[r2SCAN+D3(BJ)] cinnabar (HgS) in P3221: lattice parameter a = 4.181 angstrom, c lattice constant = 9.556 angstrom; vs experiment: a = 4.15, c = 9.51 Å (cinnabar)
[PBEsol] Sr3MgO in Pm-3m, B dopant on an O site, 1 out of 8: average DOS within approximately ±0.4 eV of the Fermi level = 0.825 states/eV per atom